DFT results

ZrRuSi2 [Pmc21], (010) surface, 21.2 Å film by r²SCAN => E_vac − E_F 3.00 eV
NiZnInBi intermetallic [P3m1], (112̄0)-oriented surface, 4.3-Å-thick slab by AM05 => E_vac − E_F 3.99 eV